Simulation summary

Within r2SCAN meta-GGA, N incorporated on the O sublattice (N_O) in m-zirconium(IV) oxide (at the O site with 3 Zr neighbors (average distance 2.09 Å), spin moment 0 μB in the +1 charge state and 1 μB in the 0 charge state) (remark: one charge is never the lowest (negative U); a lower electronic state was found; such values missed their lab check) is found to have a reorganization energy in charge state +1, from the optimized geometry of charge state 0 of 1.72 eV.
Within r2SCAN meta-GGA, an O atom (bonded to 4 In; 3.97 Å from the defect) at interstitial H (charge +1; as a hydroxyl; nearest metals Ga at 2.5 Å, In at 2.5 Å, Ga at 2.7 Å, In at 2.7 Å and Ga at 3.0 Å) in amorphous InGaO_x (In/Ga = 3/1) (remark: such values missed their lab check; a learned potential made the glass; includes a lasting rearrangement of the glass) is found to have an oxygen-17 quadrupolar coupling C_Q of 2.37 MHz and an EFG asymmetry parameter η of 0.39.
a single F adatom on Ir(110) was studied in transition-state theory on r²SCAN+rVV10 with PBEsol's prefactor (remark: this method missed its lab check on barriers; the program warned about an electronic state; the slab's magnetism may be an artefact), where its single-path hopping rate in the second most favorable direction at 25 °C equals 3.3e+08 s⁻¹, its single-path hopping rate in the second most favorable direction at 100 °C equals 1.9e+09 s⁻¹, its single-path hopping rate in the second most favorable direction at 250 °C equals 1.4e+10 s⁻¹ and its single-path hopping rate in the second most favorable direction at 400 °C equals 4.3e+10 s⁻¹.
A random distribution of Mg on the Ta sublattice of cubic elemental tantalum (Ta) (Im-3m) (c = 12.0/100 per lattice site) was studied in GGA-PBEsol, where its typical d_NN(Mg–Mg) equals 3.08 Å, its typical separation of Mg from its nearest Ta neighbour equals 2.88 Å and its typical d_NN(Ta–Ta) equals 2.78 Å.
A defect pair of N incorporated on the P sublattice and H at an interstitial site (N_P–Hᵢ) in zincblende gallium monophosphide (F-43m) (charge -1, C2v symmetry, local vibrational mode: the 2nd highest of 6) was studied in r2SCAN meta-GGA (remark: the cell may be too small), where its harmonic wavenumber ν̃ equals 1177 cm-1, its harmonic vibrational frequency (64-site supercell, single k-point) equals 1166 cm-1, its harmonic frequency with the defect's H replaced by D equals 850 cm-1 and its harmonic wavenumber after ¹⁴N → ¹⁵N isotopic substitution at the defect N atom equals 1176 cm-1.
Within rev-vdW-DF2, HfCpCl3 adsorbed on Si-terminated HfSi(210) (axes b < c < a) is found to have a shortest adsorbate-to-substrate Hf–Si bond distance of 2.77 Å, a shortest Hf_ads–Hf_surf distance of 3.45 Å, a shortest adsorbate-to-substrate Cl–Hf bond distance of 2.46 Å, a maximum Hf-C bond length within the adsorbate of 2.58 Å, a largest C-C bond length inside the adsorbate of 1.43 Å and a maximum Hf-Cl bond length within the adsorbate of 2.68 Å.
an O vacancy near the SiO₂/Si₀.₇₅Ge₀.₂₅(001) interface, Si₀.₇₅Ge₀.₂₅ coherently strained to Si (0.9 Å into the Si0.75Ge0.25 from interface 1, total charge 0, reaction: Si-Si + H2O → Si-OH + H-Si) was studied in HISS + transition-state theory with a kT/h prefactor (remark: one path at one site in one model; the bonds that change differ from those named; not checked against measurements), where its log10(k_rev/s⁻¹) with zero-point energy correction at 125 °C equals -8.3 and its log10(k_rev/s⁻¹) with zero-point energy correction at 400 °C equals 0.6.
Within PBEsol on HSE06 geometries, S on O's site next to Si on Hf's site in monoclinic HfO2 (P21/c) (charge -1, spin 1/2, on the O site with 4 Hf at a mean 2.20 Å, about C1 symmetry, nucleus: O with 4 Hf at 2.13 to 2.34 Å, 5.01 Å from the atom with the most spin) (remark: this charge is never the stable one) is found to have a ¹⁷O Fermi contact term of -7.23 MHz, an anisotropic ¹⁷O hyperfine coupling constant b (A∥ = a + 2b) of -1.77 MHz, an eQV_zz/h at the ¹⁷O nucleus of -0.79 MHz and a spin-up minus spin-down electron count in the atom's Voronoi cell of 0.019 electrons.